Simulation summary

r²SCAN with HSE06 band edges predicts that F on S's site in CuMg2GaS4 (I-42m) (in the growth that favours it most) has a formation energy with the Fermi level at midgap of 1.59 eV.
r²SCAN with HSE06 band edges gives a copper interstitial defect (Cu_i) in celestine (SrSO4) (Pnma) (remark: further charges may be stable) a zero-phonon line for electron capture in charge state +2 of 6.39 eV, a relaxation energy for electron capture in charge state +2 of 1.86 eV, an average phonon energy ⟨ħω⟩ for electron trapping at a defect of charge +2 of 63 meV, a lower limit of the Huang-Rhys parameter for electron capture at q = +2 of 29.4, a classical electron capture barrier for charge state +2 of 2.77 eV and a vertical emission energy for radiative electron capture by the +2 state of 4.53 eV.